DFT results

r2SCAN with semicore states run on low-density non-crystalline InGaZnO4 (mass density 5.53 g/cm³), Zn atom (bonded to 5 O at 1.94 to 2.29 Å), melt-quench model no. 1, without defects (remark: such values missed their lab check; a learned potential made the glass; the sign means little, as η is near 1) finished: quadrupole coupling C_Q of ⁶⁷Zn = -15.0 MHz
r2SCAN+rVV10 run on m-Hf0.5Zr0.5O2 (space group P21/c) with substitutional Al at 3.12% and Y at 3.12% of cation sites plus charge-compensating vacancies at 1.56% of O sites, fully relaxed Hf15Zr15AlYO63 supercell, one special quasi-random structure finished: monoclinic angle = 99.4 degrees, volume per cation site = 34.59 Å³
r2SCAN with HSE06 band edges run on wurtzite AlN, antimony substituting for aluminum (remark: an unsure finite-size correction; a charge may not be stable) finished: zero phonon line (hole capture at charge +1) = 3.18 eV, relaxation energy (hole capture at charge +1) = 0.90 eV, mean phonon energy (hole capture at charge +1) = 77 meV, lower bound on the Huang Rhys factor (hole capture at charge +1) = 11.7, classical barrier to nonradiative capture (hole capture at charge +1) = 1.43 eV, emission width at 300 K (hole capture at charge +1) = 0.65 eV
ωB97M-V//ωB97X-D3(BJ) run on gas-phase ion-pair formation e⁻ + La(iPrCp)2 → La(iPrCp)⁺ (rearranged) + iPrCp⁻ + e⁻ (remark: not checked against measurements) finished: thermochemical threshold energy at 0 K = 7.12 eV